Relaxed structures from a DFT study of Hf on Al's site next to interstitial H in Al2O3 (R-3c)

They can include metastable forms and reference structures, such as a clean host or a free molecule. Learned potentials proposed many of the starting structures, and made any amorphous part.

A periodic cell (Al75HHfO114), relaxed in HSE06:
191
Lattice="4.7596 10.9917 -4.3321 7.1393 -9.6178 -4.3321 -11.8989 -1.374 -4.3321" pbc="T T T"
Al -0.008 0.001 -11.083
Al -0.002 -2.746 -10.599
Al -2.382 1.371 -10.599
Al 2.374 1.369 -10.59
O -3.109 -5.383 -9.751
O -0.919 -4.128 -9.762
O -3.104 -2.862 -9.752
O 1.648 -2.859 -9.752
O -0.73 -1.258 -9.752
O 4.026 -1.26 -9.75
O -3.306 -0.004 -9.752
O 1.456 -0.002 -9.751
O -0.726 1.267 -9.762
O -3.109 2.856 -9.752
O -0.929 4.118 -9.751
O 6.198 0.003 -9.734
O 4.022 1.262 -9.745
O 1.647 2.845 -9.742
O -3.123 5.374 -9.749
Al -4.762 -5.499 -8.91
Al 0.004 -5.492 -8.91
Al -2.38 -1.375 -8.922
Al 2.383 -1.375 -8.91
Al 7.141 -1.372 -8.913
Al -0.006 2.748 -8.91
Al 4.758 2.741 -8.903
Al -4.761 2.75 -8.91
Al -2.416 6.861 -8.906
Al 9.519 -0.001 -8.48
Al -4.762 -8.244 -8.421
Al -2.377 -4.136 -8.44
Al 2.394 -4.123 -8.433
Al -4.773 0.004 -8.44
Al 0.01 0.009 -8.44
Al 4.76 -0.003 -8.421
Al -2.387 4.134 -8.433
Al 2.375 4.084 -8.42
Al -4.769 8.25 -8.422
O -3.839 -9.618 -7.582
O -6.414 -8.358 -7.584
O -1.666 -8.352 -7.579
O -4.036 -6.764 -7.579
O 0.722 -6.754 -7.578
O -6.223 -5.505 -7.589
O -1.459 -5.497 -7.578
O 3.307 -5.49 -7.578
O -4.043 -4.254 -7.6
O 0.748 -4.253 -7.592
O 5.495 -4.226 -7.587
O -1.591 -2.668 -7.619
O -6.436 -2.644 -7.592
O 3.118 -2.637 -7.589
O 7.872 -2.635 -7.584
O -3.895 -1.411 -7.619
O 0.945 -1.375 -7.6
O 5.685 -1.377 -7.584
O 10.44 -1.371 -7.595
O -6.411 -0.111 -7.578
O 3.115 -0.113 -7.579
O 7.871 -0.113 -7.595
O -1.654 -0.045 -7.619
O -4.042 1.505 -7.6
O 0.73 1.484 -7.578
O 5.489 1.484 -7.582
O 10.245 1.482 -7.595
O 3.305 2.733 -7.579
O 8.061 2.742 -7.584
O -6.22 2.754 -7.579
O -1.451 2.773 -7.592
O -4.036 4.019 -7.589
O 0.727 4.002 -7.578
O 5.488 4.003 -7.579
O -6.411 5.611 -7.584
O -1.659 5.608 -7.578
O 3.105 5.561 -7.576
O -3.848 6.871 -7.587
O 0.917 6.852 -7.562
O -6.415 8.134 -7.584
O -1.677 8.128 -7.58
O -4.036 9.732 -7.579
Al -4.825 -2.804 -6.766
Al 0.081 -2.777 -6.766
Al 9.524 -2.743 -6.75
Al 7.142 1.366 -6.75
Al -2.396 1.457 -6.766
Al -7.142 -6.877 -6.744
Al -2.389 -6.873 -6.735
Al 2.375 -6.862 -6.732
Al 4.767 -2.748 -6.744
Al -7.137 1.382 -6.735
Al 2.386 1.367 -6.735
Al -4.764 5.501 -6.744
Al -0.005 5.487 -6.732
Al 4.758 5.483 -6.733
Al -2.39 9.624 -6.733
Al -4.769 -5.51 -6.257
Al -0.006 -5.507 -6.257
Al 4.766 -5.499 -6.26
Al -7.145 -1.364 -6.257
Al 2.395 -1.376 -6.257
Al 7.142 -1.375 -6.267
Al 0.012 2.747 -6.257
Al 4.766 2.744 -6.258
Al -9.52 2.754 -6.258
Al -4.767 2.762 -6.257
Al -2.381 6.876 -6.26
Al 7.134 6.865 -6.26
Al 2.376 -9.621 -6.23
Al 2.384 6.868 -6.23
Hf -2.38 -1.375 -6.058
O 4.036 -9.726 -5.434
O 1.647 -8.134 -5.406
O 6.423 -8.118 -5.402
O -0.925 -6.879 -5.415
O 3.838 -6.869 -5.416
O -3.116 -5.646 -5.409
O 1.647 -5.619 -5.415
O 6.415 -5.606 -5.418
O -5.558 -4.04 -5.429
O -0.731 -4.001 -5.42
O 4.046 -4.018 -5.417
O -3.424 -2.972 -5.429
O 1.518 -2.794 -5.429
O -8.069 -2.74 -5.415
O 6.219 -2.747 -5.42
O -10.247 -1.482 -5.406
O -5.479 -1.49 -5.42
O -0.475 -1.48 -5.428
O 4.037 -1.491 -5.419
O -7.874 0.117 -5.415
O 1.687 0.123 -5.409
O 6.404 0.111 -5.43
O -3.241 0.328 -5.428
O -10.437 1.381 -5.413
O -5.711 1.399 -5.409
O -0.93 1.366 -5.42
O 3.851 1.377 -5.41
O -7.879 2.646 -5.41
O 1.659 2.638 -5.415
O 6.412 2.634 -5.419
O -3.099 2.711 -5.429
O -5.488 4.24 -5.419
O -0.718 4.235 -5.415
O 4.035 4.225 -5.413
O -3.304 5.512 -5.417
O 1.461 5.492 -5.406
O 6.217 5.49 -5.418
O 4.037 6.739 -5.402
O -0.731 6.758 -5.416
O 1.644 8.357 -5.434
O 6.411 8.353 -5.416
O 3.839 9.61 -5.434
Al 4.761 -8.248 -4.581
Al 2.405 -4.149 -4.574
Al -9.524 0.004 -4.571
Al 4.761 -0.006 -4.578
Al 2.386 4.123 -4.571
Al -2.369 4.156 -4.574
Al 4.756 8.243 -4.581
Al -2.372 -4.204 -4.525
Al -4.834 0.033 -4.525
Al 0.067 0.047 -4.525
H -2.38 -1.375 -4.328
Al 2.378 -6.882 -4.09
Al -4.801 -2.785 -4.079
Al 0.052 -2.766 -4.079
Al 4.752 -2.761 -4.101
Al -7.169 1.396 -4.088
Al -2.391 1.427 -4.079
Al 2.414 1.388 -4.088
Al 0.011 5.499 -4.09
Al 4.761 5.497 -4.089
O 3.111 -5.395 -3.255
O 3.109 5.384 -3.25
O 0.937 -4.143 -3.248
O -1.59 -2.957 -3.206
O 3.111 -2.868 -3.246
O -4.146 -1.267 -3.206
O 0.746 -1.258 -3.23
O -6.256 0.025 -3.244
O 3.309 0.002 -3.246
O -1.404 0.101 -3.206
O -4.044 1.275 -3.23
O 0.77 1.282 -3.244
O -1.641 2.883 -3.248
O 3.119 2.869 -3.247
O 0.928 4.124 -3.247
Al -2.38 -1.375 -2.554
Al 2.389 -1.375 -2.4
Al 0.011 2.753 -2.401
Al -0.001 0.004 -1.898

A periodic cell (Al75HHfO114, charge -1, net moment 1 μB), relaxed in HSE06:
191
Lattice="4.7596 10.9917 -4.3321 7.1393 -9.6178 -4.3321 -11.8989 -1.374 -4.3321" pbc="T T T"
Al 0.01 0.007 -11.093
Al 0.016 -2.771 -10.608
Al -2.372 1.394 -10.598
Al 2.387 1.38 -10.589
O -3.071 -2.896 -9.883
O -0.902 -4.159 -9.803
O -0.692 -1.253 -9.796
O -3.318 0.02 -9.767
O 1.471 0.005 -9.752
O -0.701 1.288 -9.795
O -3.107 2.87 -9.755
O -0.929 4.126 -9.754
O -3.112 -5.388 -9.748
O 1.654 -2.863 -9.747
O 4.028 -1.258 -9.736
O 6.216 0.002 -9.744
O 4.031 1.264 -9.738
O 1.654 2.859 -9.747
O -3.126 5.381 -9.747
Al -2.358 -1.378 -9.15
Al -4.758 -5.501 -8.899
Al 0.005 -5.495 -8.903
Al 2.388 -1.376 -8.901
Al 7.136 -1.377 -8.912
Al 4.762 2.748 -8.901
Al -4.754 2.779 -8.902
Al -0.001 2.762 -8.911
Al -2.411 6.867 -8.899
Al -4.767 -8.245 -8.427
Al -2.368 -4.099 -8.412
Al 2.406 -4.134 -8.427
Al 0.044 0.035 -8.439
Al 4.766 0.005 -8.423
Al 9.514 0 -8.447
Al -4.861 0.084 -8.372
Al -2.381 4.138 -8.427
Al 2.379 4.115 -8.426
Al -4.766 8.248 -8.426
H -3.27 -2.262 -7.953
O -1.322 -2.825 -7.652
O -1.568 0.095 -7.661
O -3.835 -9.618 -7.593
O -6.419 -8.355 -7.589
O -1.659 -8.356 -7.574
O -4.038 -6.78 -7.578
O 0.726 -6.772 -7.58
O -6.237 -5.509 -7.593
O -1.453 -5.511 -7.584
O 3.317 -5.499 -7.574
O -4.066 -4.289 -7.583
O 0.806 -4.29 -7.561
O 5.49 -4.233 -7.578
O -6.456 -2.635 -7.571
O 3.127 -2.636 -7.586
O 7.861 -2.643 -7.606
O 0.973 -1.354 -7.587
O 5.684 -1.371 -7.576
O 10.45 -1.375 -7.611
O -6.57 -0.053 -7.621
O 3.129 -0.101 -7.575
O 7.864 -0.106 -7.587
O 0.76 1.513 -7.593
O 5.493 1.488 -7.57
O 10.244 1.482 -7.588
O -4.031 1.569 -7.597
O -6.233 2.766 -7.578
O -1.442 2.794 -7.583
O 3.309 2.753 -7.581
O 8.059 2.75 -7.58
O -4.037 4.041 -7.595
O 0.734 4.018 -7.58
O 5.486 4.012 -7.576
O -6.406 5.61 -7.595
O -1.665 5.604 -7.571
O 3.099 5.598 -7.573
O -3.853 6.872 -7.578
O -6.407 8.133 -7.592
O -4.033 9.73 -7.575
O 0.903 6.849 -7.54
O -1.677 8.1 -7.53
O -4.398 -0.969 -7.088
Al 9.526 -2.765 -6.77
Al -7.146 -6.866 -6.741
Al -2.387 -6.869 -6.741
Al 2.376 -6.868 -6.736
Al 0.15 -2.788 -6.714
Al 4.764 -2.752 -6.734
Al -4.825 -2.739 -6.725
Al -7.181 1.401 -6.731
Al -2.37 1.447 -6.726
Al 2.391 1.382 -6.735
Al 7.139 1.377 -6.726
Al -4.761 5.498 -6.74
Al -0.014 5.487 -6.729
Al 4.753 5.498 -6.742
Al -2.381 9.619 -6.737
Hf -2.464 -1.452 -6.547
Al 2.374 -9.609 -6.279
Al -4.771 -5.493 -6.257
Al -0.002 -5.508 -6.254
Al 4.761 -5.5 -6.256
Al 2.407 -1.351 -6.257
Al 7.13 -1.379 -6.277
Al -9.537 2.752 -6.251
Al -4.765 2.753 -6.26
Al 0.015 2.755 -6.26
Al 4.754 2.754 -6.255
Al 2.364 6.865 -6.252
Al 7.13 6.872 -6.26
Al -7.176 -1.359 -6.235
Al -2.385 6.873 -6.249
O 4.027 -9.729 -5.421
O 1.65 -8.133 -5.401
O 6.404 -8.134 -5.417
O -0.922 -6.877 -5.411
O 3.838 -6.868 -5.41
O -3.112 -5.625 -5.412
O 1.655 -5.62 -5.406
O 6.408 -5.61 -5.415
O -5.557 -4.047 -5.418
O -0.708 -4.038 -5.376
O 4.039 -4.013 -5.414
O -8.1 -2.754 -5.409
O 1.523 -2.766 -5.419
O 6.22 -2.745 -5.416
O -10.263 -1.483 -5.407
O -0.606 -1.514 -5.407
O 4.04 -1.482 -5.413
O -7.901 0.126 -5.402
O 1.661 0.123 -5.416
O 6.423 0.111 -5.387
O -3.106 0.242 -5.359
O -10.454 1.374 -5.414
O -5.704 1.371 -5.426
O -0.902 1.405 -5.405
O 3.827 1.377 -5.427
O -7.882 2.639 -5.414
O 1.656 2.644 -5.414
O -3.107 2.694 -5.424
O 6.401 2.655 -5.407
O -5.483 4.232 -5.42
O -0.723 4.238 -5.411
O 4.027 4.235 -5.415
O -3.301 5.503 -5.408
O 1.455 5.49 -5.406
O 6.209 5.5 -5.421
O -0.74 6.753 -5.404
O 4.024 6.757 -5.422
O 1.645 8.358 -5.419
O 6.397 8.35 -5.419
O 3.83 9.618 -5.426
O -3.429 -2.878 -5.339
O -5.658 -1.544 -5.227
Al 4.752 -8.246 -4.579
Al -2.389 -4.149 -4.55
Al 2.393 -4.138 -4.566
Al -9.535 0.002 -4.568
Al -4.777 -0.026 -4.626
Al 0 0 -4.585
Al 4.745 0.008 -4.558
Al -2.371 4.132 -4.568
Al 2.375 4.122 -4.568
Al 4.753 8.247 -4.585
Al 2.376 -6.876 -4.092
Al -4.804 -2.775 -4.058
Al 4.752 -2.751 -4.088
Al -0.002 -2.746 -4.09
Al -7.145 1.368 -4.084
Al -2.394 1.384 -4.081
Al 2.373 1.376 -4.087
Al -0.002 5.495 -4.093
Al 4.754 5.499 -4.097
O -1.663 -2.866 -3.252
O -4.038 -1.262 -3.251
O -1.453 0 -3.252
O 3.101 5.377 -3.266
O 3.103 -5.389 -3.249
O 0.923 -4.122 -3.246
O 3.106 -2.869 -3.245
O 0.73 -1.267 -3.234
O -6.231 0.018 -3.22
O 3.264 -0.012 -3.245
O -4.042 1.277 -3.228
O 0.725 1.263 -3.247
O -1.651 2.863 -3.243
O 3.074 2.874 -3.244
O 0.909 4.125 -3.244
Al -2.388 -1.372 -2.428
Al 2.367 -1.382 -2.403
Al -0.003 2.745 -2.408
Al -0.005 -0.002 -1.935

A periodic cell (Al75HHfO114, charge -2), relaxed in HSE06:
191
Lattice="4.7596 10.9917 -4.3321 7.1393 -9.6178 -4.3321 -11.8989 -1.374 -4.3321" pbc="T T T"
Al -0.009 -0.001 -11.073
Al 0 -2.745 -10.601
Al -2.375 1.363 -10.593
Al 2.367 1.391 -10.582
O -3.111 -5.384 -9.751
O -0.915 -4.139 -9.784
O -3.103 -2.865 -9.767
O 1.654 -2.863 -9.757
O -0.722 -1.254 -9.768
O -3.303 -0.008 -9.755
O -0.718 1.271 -9.762
O 4.017 -1.259 -9.748
O 1.461 0.008 -9.745
O 6.187 0.005 -9.729
O 4.013 1.265 -9.738
O -3.103 2.841 -9.741
O 1.646 2.876 -9.746
O -0.93 4.117 -9.746
O -3.152 5.343 -9.734
Al -4.765 -5.494 -8.902
Al 0.011 -5.479 -8.913
Al -2.371 -1.377 -8.895
Al 2.378 -1.378 -8.905
Al 7.151 -1.369 -8.923
Al -4.754 2.741 -8.901
Al 4.75 2.746 -8.895
Al 0.004 2.751 -8.905
Al -2.472 6.841 -8.906
Al 9.525 -0.001 -8.499
Al -4.766 -8.234 -8.419
Al -2.38 -4.136 -8.442
Al 2.405 -4.122 -8.435
Al -4.768 -0.009 -8.434
Al 0.013 -0.006 -8.426
Al 4.761 -0.003 -8.42
Al -2.379 4.112 -8.417
Al 2.385 4.179 -8.422
Al -4.786 8.259 -8.421
O -1.556 -2.688 -7.693
O -3.916 -1.426 -7.652
O -3.844 -9.609 -7.576
O -6.41 -8.358 -7.578
O -1.674 -8.339 -7.578
O -4.04 -6.756 -7.579
O 0.744 -6.765 -7.579
O -6.234 -5.515 -7.605
O -1.444 -5.496 -7.588
O 3.321 -5.494 -7.58
O 0.775 -4.262 -7.615
O -4.069 -4.245 -7.617
O 5.5 -4.229 -7.588
O -6.487 -2.632 -7.617
O 3.137 -2.637 -7.604
O 7.871 -2.636 -7.589
O 0.96 -1.391 -7.602
O 5.687 -1.376 -7.587
O 10.441 -1.372 -7.595
O -6.429 -0.099 -7.595
O -1.63 -0.083 -7.629
O 3.119 -0.103 -7.579
O 7.872 -0.112 -7.598
O -4.036 1.481 -7.583
O 0.739 1.491 -7.583
O 5.487 1.487 -7.579
O 10.243 1.488 -7.587
O -1.455 2.745 -7.579
O 8.065 2.741 -7.579
O -6.214 2.75 -7.577
O 3.303 2.758 -7.585
O -4.031 4.003 -7.58
O 0.723 4.022 -7.59
O 5.497 4.008 -7.577
O -6.406 5.605 -7.577
O -1.674 5.6 -7.564
O 3.127 5.581 -7.554
O -3.867 6.864 -7.585
O 0.905 6.899 -7.565
O -6.409 8.134 -7.57
O -1.721 8.126 -7.566
O -4.047 9.743 -7.575
Al -4.906 -2.764 -6.804
Al 9.526 -2.739 -6.754
Al 0.008 5.521 -6.752
Al -7.14 -6.878 -6.735
Al 2.407 -6.875 -6.726
Al -2.39 -6.847 -6.731
Al 0.073 -2.817 -6.708
Al 4.768 -2.746 -6.748
Al -7.138 1.389 -6.736
Al -2.383 1.357 -6.735
Al 2.391 1.389 -6.742
Al 7.146 1.365 -6.746
Al -4.769 5.488 -6.74
Al 4.757 5.5 -6.738
Al -2.403 9.635 -6.729
Al 0.065 -5.566 -6.265
Al 4.773 -5.5 -6.261
Al 2.389 -1.365 -6.259
Al 7.146 -1.373 -6.272
Al -7.204 -1.338 -6.252
Al -4.748 2.744 -6.251
Al -9.52 2.759 -6.262
Al -0.001 2.755 -6.263
Al 4.771 2.757 -6.26
Al -2.388 6.874 -6.257
Al 2.402 6.863 -6.309
Al 7.126 6.855 -6.257
Al 2.375 -9.622 -6.232
Al -4.782 -5.473 -6.242
Hf -2.365 -1.551 -6.028
O -5.695 -4.091 -5.455
O -3.778 -2.902 -5.469
O 4.031 -9.723 -5.427
O 1.649 -8.143 -5.392
O 6.428 -8.114 -5.402
O -0.917 -6.89 -5.426
O 3.869 -6.884 -5.415
O 1.72 -5.658 -5.423
O -3.097 -5.581 -5.437
O 6.417 -5.602 -5.42
O -0.442 -4.143 -5.361
O 4.051 -4.02 -5.42
O 1.585 -2.777 -5.427
O -8.109 -2.735 -5.409
O 6.217 -2.745 -5.426
O -10.257 -1.468 -5.395
O 4.039 -1.482 -5.432
O -5.623 -1.423 -5.404
O -0.388 -1.438 -5.423
O -7.91 0.146 -5.419
O 6.395 0.112 -5.442
O 1.711 0.154 -5.411
O -3.209 0.287 -5.352
O -10.442 1.391 -5.412
O -5.714 1.399 -5.408
O -0.916 1.376 -5.416
O 3.854 1.393 -5.416
O 6.419 2.633 -5.418
O -7.875 2.655 -5.411
O -3.098 2.694 -5.419
O 1.657 2.656 -5.422
O -5.478 4.23 -5.424
O -0.719 4.242 -5.417
O 4.041 4.215 -5.401
O -3.302 5.504 -5.417
O 1.458 5.502 -5.416
O 6.227 5.475 -5.41
O 4.046 6.707 -5.363
O -0.74 6.764 -5.413
O 1.644 8.358 -5.436
O 6.403 8.351 -5.408
O 3.859 9.645 -5.373
Al -2.292 -3.937 -4.824
Al 4.77 -8.259 -4.578
Al 2.4 -4.152 -4.57
Al -9.54 0.015 -4.562
Al 4.752 0.003 -4.587
Al -2.364 4.139 -4.576
Al 2.385 4.139 -4.581
Al 4.743 8.235 -4.589
Al -4.833 0.014 -4.538
Al 0.074 0.05 -4.537
H -2.398 -1.591 -4.279
Al 2.391 -6.888 -4.089
Al -4.871 -2.784 -4.074
Al 0.036 -2.755 -4.078
Al 4.739 -2.766 -4.111
Al -7.172 1.397 -4.09
Al -2.398 1.398 -4.076
Al 2.406 1.401 -4.096
Al 0.011 5.502 -4.105
Al 4.764 5.494 -4.092
O 3.127 -5.407 -3.253
O 0.924 4.129 -3.251
O 0.982 -4.139 -3.224
O 3.126 -2.868 -3.232
O -4.194 -1.256 -3.196
O 0.764 -1.241 -3.216
O -6.278 0.042 -3.228
O 3.291 0.016 -3.243
O -1.405 0.085 -3.206
O -4.047 1.275 -3.21
O 0.767 1.294 -3.247
O -1.639 2.874 -3.249
O 3.115 2.876 -3.247
O 3.105 5.379 -3.247
O -1.436 -2.932 -3.015
Al -2.388 -1.41 -2.608
Al 2.381 -1.38 -2.397
Al 0.01 2.753 -2.403
Al -0.008 -0.006 -1.9
